Computed values

Calculations on the reaction O-H* + Mo(PhEt)2 → O-Mo(PhEt)(PhEt·H)* (Mo(PhEt)2 = bis(ethylbenzene)molybdenum) at a full inhibitor layer of acetic acid (bound by AcOH + OH* → C2H3O2* + H2O; 3.4 per nm²) on a-SiO2 with a surface OH coverage of 4.1 per nm² (in-plane cell area 1.45 nm², pressure of the gas 10 Pa) with transition-state theory on r2SCAN+rVV10 (remark: not checked against measurements; a spectator ligand has slipped on or left its metal; one patch of a glass that a learned potential made; the slab has a lower form; with estimated vibrations) yield a log10 of the prefactor of the reaction from the adsorbed state in s⁻¹ at 250 °C of 12.7 and a common logarithm of the forward reaction rate coefficient (per second, from the adsorbed state) at 250 °C of -6.5.

With transition-state theory on r2SCAN+rVV10, we obtain for the reaction Hf(NEtMe)4 → C12H31HfN4* + H* (by C-H scission, with the H going to the surface's N; Hf(NEtMe)4 = tetrakis(ethylmethylamido)hafnium) on bare TiN(100) (1.16 nm² cell, gas at 10 Pa) (remark: this method missed its lab check on sticking probabilities; crowded by its periodic images; with estimated vibrations) a log10 of the prefactor of the reaction from the adsorbed state in s⁻¹ at 250 °C of 12.8 and a common logarithm of the forward reaction rate coefficient (per second, from the adsorbed state) at 250 °C of 2.1.

With transition-state theory on r2SCAN+rVV10, we obtain for the reaction [C4H4S]* + Ru(tmm)(CO)3 → [C4H4S]Ru(tmm)(CO)2* + CO (Ru(tmm)(CO)3 = tricarbonyl(trimethylenemethane)ruthenium) at a full inhibitor layer of thiophene (bound by thiophene → C4H4S*; 2.5 per nm²) on bare Ru(0001) surface (in-plane cell area 1.57 nm², pressure of the gas 10 Pa) (remark: not checked against measurements; an unconfirmed saddle; with estimated vibrations) a log10 of the prefactor of the reaction from the adsorbed state in s⁻¹ at 250 °C of 12.5 and a common logarithm of the forward reaction rate coefficient (per second, from the adsorbed state) at 250 °C of 7.3.

With transition-state theory on r2SCAN+rVV10, we obtain for the reaction RuO4 → RuO4* (in which the surface's Si-N bond parts) at a full inhibitor layer of hexafluoroacetylacetone (enol) (bound by Hhfac + NH2* → C5HO2F6* + NH3; 1.7 per nm²) on amorphous Si3N4 film surface with NH2 and NH site densities of 4.3 and 4.3 nm⁻², respectively (in-plane cell area 1.16 nm², pressure of the gas 10 Pa) (remark: not checked against measurements; a structure isn't fully relaxed; from a constrained structure, not a true saddle; its edge-sharing tetrahedra may be unusually reactive; one patch of a glass that a learned potential made; the slab has a lower form; with estimated vibrations) a log10 of the prefactor of the reaction from the adsorbed state in s⁻¹ at 250 °C of 12.3 and a common logarithm of the forward reaction rate coefficient (per second, from the adsorbed state) at 250 °C of -15.8.

With transition-state theory on r2SCAN+rVV10, we obtain for the reaction Hf(MeCp)2Me(OMe) → Hf(MeCp)2(OMe)* + Me* (Hf(MeCp)2Me(OMe) = methoxo(methyl)bis(methylcyclopentadienyl)hafnium) at a full inhibitor layer of pyridine (bound by pyridine → C5H4N* + ½ H2; 4.7 per nm²) on bare W(110) surface (in-plane cell area 1.48 nm², pressure of the gas 10 Pa) (remark: not checked against measurements; from a constrained structure, not a true saddle; with estimated vibrations) a log10 of the prefactor of the reaction from the adsorbed state in s⁻¹ at 250 °C of 9.7 and a common logarithm of the forward reaction rate coefficient (per second, from the adsorbed state) at 250 °C of -34.7.

Calculations on the reaction O-H* + HfCp2Me2 → O-Hf(C5H5)2Me* + CH4 (HfCp2Me2 = bis(cyclopentadienyl)dimethylhafnium) at a full inhibitor layer of aniline (bound by aniline + OH* → C6H6N* + H2O; 4.2 per nm²) on a-HfO2 with a surface OH coverage of 6.7 per nm² (in-plane cell area 1.19 nm², pressure of the gas 10 Pa) with transition-state theory on r2SCAN+rVV10 (remark: not checked against measurements; from a constrained structure, not a true saddle; one patch of a glass that a learned potential made; with estimated vibrations) yield a log10 of the prefactor of the reaction from the adsorbed state in s⁻¹ at 250 °C of 11.3 and a common logarithm of the forward reaction rate coefficient (per second, from the adsorbed state) at 250 °C of -44.9.

With transition-state theory on r2SCAN+rVV10, we obtain for the reaction TaCl5 → TaCl4* + Cl* at a full inhibitor layer of butanethiol (bound by BuSH → C4H9S* + ½ H2; 6.1 per nm²), less one molecule per cell, on bare Cu(111) surface (in-plane cell area 1.48 nm², pressure of the gas 10 Pa) (remark: not checked against measurements; with estimated vibrations) a log10 of the prefactor of the reaction from the adsorbed state in s⁻¹ at 400 °C of 12.8 and a common logarithm of the forward reaction rate coefficient (per second, from the adsorbed state) at 400 °C of 5.9.

Calculations on the reaction O-H* + MoO2Cl2 → O-MoO2Cl* + HCl at a full inhibitor layer of methanesulfonic acid (bound by MeSO3H + OH* → CH3SO3* + H2O; 3.6 per nm²) on a-Al2O3 with a surface OH coverage of 7.2 per nm² (in-plane cell area 1.11 nm², pressure of the gas 10 Pa) with transition-state theory on r2SCAN+rVV10 (remark: not checked against measurements; one patch of a glass that a learned potential made; the slab has a lower form; with estimated vibrations) yield a log10 of the prefactor of the reaction from the adsorbed state in s⁻¹ at 400 °C of 13.2 and a common logarithm of the forward reaction rate coefficient (per second, from the adsorbed state) at 400 °C of -1.4.

Calculations on the reaction [C4H12NSi]* + Ru(tmm)(CO)3 → [C4H12NSi]Ru(tmm)(CO)2* + CO (Ru(tmm)(CO)3 = tricarbonyl(trimethylenemethane)ruthenium) at a full inhibitor layer of bis(dimethylamino)dimethylsilane (bound by SiMe2(NMe2)2 + H* → SiC4H12N* + C2H7N; 2.0 per nm²), less one molecule per cell, on a-TiO2 with a surface OH coverage of 4.1 per nm² (in-plane cell area 1.46 nm², pressure of the gas 10 Pa) with transition-state theory on r2SCAN+rVV10 (remark: not checked against measurements; an unconfirmed saddle; one patch of a glass that a learned potential made; with estimated vibrations) yield a log10 of the prefactor of the reaction from the adsorbed state in s⁻¹ at 250 °C of 12.8 and a common logarithm of the forward reaction rate coefficient (per second, from the adsorbed state) at 250 °C of -8.8.

Calculations on the reaction MoO2Cl2 → MoOCl2* + O* at a full inhibitor layer of ethanol (bound by EtOH → C2H5O* + H*; 5.1 per nm²) on bare C54-TiSi2(001) (1.57 nm² cell, gas at 10 Pa) with transition-state theory on r2SCAN+rVV10 (remark: not checked against measurements; from a constrained structure, not a true saddle; the inhibitors move aside, over an unknown barrier; the slab has a lower form; the top may be a constrained point on the way into the layer; with estimated vibrations) yield a log10 of the prefactor of the reaction from the adsorbed state in s⁻¹ at 400 °C of 12.1 and a common logarithm of the forward reaction rate coefficient (per second, from the adsorbed state) at 400 °C of 9.8.

With transition-state theory on r2SCAN+rVV10, we obtain for the reaction [C5H7O2]* + Mo(NtBu)2(NMe2)2 → NMe2* + [C5H7O2]Mo(NtBu)2(NMe2)* (Mo(NtBu)2(NMe2)2 = bis(tert-butylimido)bis(dimethylamido)molybdenum) at a full inhibitor layer of acetylacetone (enol) (bound by Hacac → C5H7O2* + ½ H2; 3.3 per nm²), less one molecule per cell, on bare Mo(110) surface (in-plane cell area 1.54 nm², pressure of the gas 10 Pa) (remark: not checked against measurements; from a constrained structure, not a true saddle; with estimated vibrations) a log10 of the prefactor of the reaction from the adsorbed state in s⁻¹ at 250 °C of 9.5 and a common logarithm of the forward reaction rate coefficient (per second, from the adsorbed state) at 250 °C of -8.7.